Simulation summary

## (0001) surface of β-Si₃N₄ with NH₂ and NH coverages of 6.0 and 6.0 nm⁻², surface N atom (bonded to 2 Si, and to Hf of the adsorbate; 1.5 Å below the adsorbate-free surface's top heavy atom) beside the adsorbed product of the step N-H* + N-Hf(NH2)3* → (N)2Hf(NH2)2* + NH3 (earlier: HfCl4 binds at N-H and loses Cl as HCl, then NH3 replaces the grafted group's Cl with NH2, releasing HCl (three times)), surface coverage 0.67 nm⁻²
HSE06 ΔSCF on r2SCAN+rVV10 geometries results
remark: its lab check passed, but had no case like this; the product may have lower forms
N 1s core-electron binding energy (CEBE) from the adsorbate-free substrate's vacuum level on a scale anchored to one measured line: 399.63 eV
N 1s chemical shift referenced to the substrate's own N 1s line: -0.81 eV